VP4 in C2/c by r²SCAN shifted to the HSE06 gap -> refractive index n (λ → ∞) 4.02, electronic part of the relative permittivity (ε$_{el}$) 16.2, real part of the complex refractive index at 589 nm 4.77, long-wavelength Δn 0.459, double refraction for 589 nm light 1.065, optical absorption edge at 1 μm⁻¹ (direct transitions only) 1.27 eV
C14H14O3 in P-1 by r²SCAN+rVV10 shifted to the HSE06 gap -> refractive index n (λ → ∞) 1.92, electronic part of the relative permittivity (ε$_{el}$) 3.68, real part of the complex refractive index at 589 nm 2.06, long-wavelength Δn 0.656, double refraction for 589 nm light 0.895, optical absorption edge at 1 μm⁻¹ (direct transitions only) 2.88 eV
Ca$_2$Ni$_3$RuSi$_4$ in P$\bar{4}$m2 by r2SCAN -> DOS(E$_F$) 0.42 per eV per atom
Rb$_2$Se$_5$ in P2$_1$2$_1$2$_1$ by r²SCAN+rVV10 -> m*$_{DOS}$ (electrons) 1.8 m_e, effective density of states at the conduction band edge at room temperature 6e+19 per cm³, E$_{CB2}$ − E$_{CB1}$ 0.16 eV, m$_h$ 3.6 m_e, hole density-of-states effective mass 4.5 m_e, N$_v$ at room temperature 2.4e+20 per cm³
CoCuGaO$_4$ in Imma by r²SCAN+U -> gallium 4p occupation number per atom 0.7, occupied Ga 4p band centre relative to the VBM -4.64 eV, oxygen 2p occupation number per atom 5.0, occupied O 2p band centre relative to the VBM -3.52 eV
Ti2Co in Cmcm by r2SCAN -> m(Co) 1.34 μ_B
CsSbBr4 in P21/c by r²SCAN+rVV10 -> cesium 5p occupation number per atom 6.0, occupied Cs 5p band centre relative to the VBM -7.20 eV, antimony 5s occupation number per atom 1.9, occupied Sb 5s band centre relative to the VBM -7.86 eV, antimony 5p occupation number per atom 2.2, bromine 4p occupation number per atom 5.4
YIr3Al2 in P6/mmm by r2SCAN -> volume per atom 16.9 Å^3/atom
C$_{11}$H$_9$Cl$_2$N$_3$O$_4$ in P$\bar{1}$ by r²SCAN+rVV10 -> CBM effective mass 2.60 m_e
Sc6AlSn2 in P-62m by r2SCAN -> volume per atom 23.5 Å^3/atom
AlC$_2$STa$_4$ in P$\bar{6}$m2 by r2SCAN -> Ta 5d contribution to N(E$_F$) in states per eV per Ta atom 0.39, Al 3p contribution to N(E$_F$) in states per eV per Al atom 0.092, C 2p contribution to N(E$_F$) in states per eV per C atom 0.059, S 3p contribution to N(E$_F$) in states per eV per S atom 0.082
ScPd8Sn2 in Immm by r2SCAN -> unscreened Drude plasma frequency ħω_p 4.61 eV, unscreened plasma energy (minimum over polarisation directions) 3.87 eV, Q$_{LSP}$ (−ε′/ε″) at 633 nm 0.22, fraction of incident sunlight absorbed by an opaque specimen 40 %, luminous transmittance of a 10 nm thick film 24 %, energy width ΔE of the hyperbolic window 0.00 eV
Sr2TeS in P63/mmc by r²SCAN+rVV10 -> bulk modulus B$_0$ 44 GPa
GaI$_8$In$_2$Rb in P$\bar{3}$ by r²SCAN+rVV10 -> volume per atom 44.1 Å^3/atom
Rb2LiNpCl6 in Fm-3m by r²SCAN+rVV10 -> m*$_{DOS}$ (electrons) 14 m_e, effective density of states at the conduction band edge at room temperature 1.4e+21 per cm³, energy offset of the next same-spin conduction band 0.05 eV, energy of the opposite-spin conduction band minimum above the CBM 0.74 eV, m$_h$ 16 m_e, hole density-of-states effective mass 12 m_e
K$_2$O$_4$Rb$_2$Ru in C2/m by r2SCAN -> m*$_{DOS}$ (electrons) 15 m_e, effective density of states at the conduction band edge at room temperature 1.5e+21 per cm³, energy offset of the next same-spin conduction band 0.67 eV, hole density-of-states effective mass 19 m_e, N$_v$ at room temperature 2.1e+21 per cm³, energy separation to the next valence band of the same spin 0.00 eV